Computed values

DFT (LDA) gives an Ir dopant on a Nb site (6-fold site) in Dion–Jacobson layered perovskite Nb3Sr2CsO10 (1 in 6) (remark: doubtful: the moment doesn't fit the electron count, so bands are partly filled on this k-mesh) a total spin moment per cell of 1.894 μ_B and a maximum site-projected spin moment of 0.926 μ_B.

DFT-HSE06 gives a neutral Mn-on-Cu antisite in SrCuMnSe3 (P21/m) (24-atom cell) a total spin moment per cell of 22 μ_B and a maximum site-projected spin moment of 4.432 μ_B.

DFT-PBEsol gives Ge substituting for Bi in Bi2Ti4O11 (C2/m) (1 in 6) (remark: doubtful: the cell isn't fully relaxed) a total spin moment per cell of 1 μ_B and a maximum site-projected spin moment of 0.159 μ_B.

DFT-r2SCAN gives a Sn dopant on a Li site in antifluorite dilithium oxide (3.12% Sn) a total spin moment per cell of 1 μ_B and a maximum site-projected spin moment of 0.124 μ_B.

DFT-r2SCAN predicts that a neutral Cl interstitial in Li6PO5Cl (F-43m) (52-atom cell) has a total spin moment per cell of 1 μ_B and a maximum site-projected spin moment of 0.381 μ_B.

DFT-PBEsol gives a Ga dopant on a Pb site in orthorhombic PbNa2I4 (Cmmm) (1 in 4) a total spin moment per cell of 0.958 μ_B and a maximum site-projected spin moment of 0.308 μ_B.

DFT-PBEsol predicts that a neutral vacant C site (2-fold site) in tetragonal calcium squarate (I4_1/amd) (36-atom cell) has a total spin moment per cell of 2 μ_B and a maximum site-projected spin moment of 0.606 μ_B.

HSE12s gives a Mn dopant on a Ru site in cubic Ru4YLa (F-43m) (1 in 16) (remark: doubtful) a total spin moment per cell of 6.279 μ_B.

DFT-PBEsol gives a Sb dopant on a Te site in tetragonal Zn3MnTe4 (P-42m) (1 in 16) (remark: doubtful: the moment doesn't fit the electron count, so bands are partly filled on this k-mesh) a total spin moment per cell of 0.634 μ_B and a maximum site-projected spin moment of 4.178 μ_B.

AM05 predicts that an I dopant on a Se site in tetragonal GaAuSe2 (P4_2/m) (1 in 16) has a total spin moment per cell of 0.972 μ_B and a maximum site-projected spin moment of 0.185 μ_B.

DFT-r2SCAN predicts that a neutral Pd-on-Co antisite defect (next to 11 Co and 1 Pd) in tetragonal PdCo8 (I4/mmm) (27-atom cell) (remark: doubtful) has a total spin moment per cell of 44.19 μ_B.

DFT-PBEsol gives Sb substituting for Se in chalcopyrite AgAlSe2 (I-42d) (1 in 16) a total spin moment per cell of 1 μ_B and a maximum site-projected spin moment of 0.224 μ_B.

DFT-PBEsol predicts that a Cu dopant on a Zn site in monoclinic ordered Rb2Cd0.5Zn0.5Sn (C2/m) (1 in 4) (remark: doubtful: the moment doesn't fit the electron count, so bands are partly filled on this k-mesh) has a total spin moment per cell of 0.750 μ_B and a maximum site-projected spin moment of 0.088 μ_B.

DFT-r2SCAN gives a Cd dopant on an In site in rhombohedral ordered In0.25Ga0.75P0.25As0.75 (R3m) (1 in 4) (remark: doubtful: the moment doesn't fit the electron count, so bands are partly filled on this k-mesh) a total spin moment per cell of 0.556 μ_B and a maximum site-projected spin moment of 0.086 μ_B.

DFT-PBEsol predicts that a Bi dopant on a Se site in triclinic CdAgKSe2 (P-1) (1 in 12) has a total spin moment per cell of 1 μ_B and a maximum site-projected spin moment of 0.219 μ_B.

r²SCAN+SOC gives a vanadium dopant on a Zn site in cubic zinc telluride (25% V) a total spin moment per cell of 3.006 μ_B, a maximum site-projected spin moment of 2.603 μ_B and a largest single-atom μ_orb (magnitude) of 0.010 μ_B.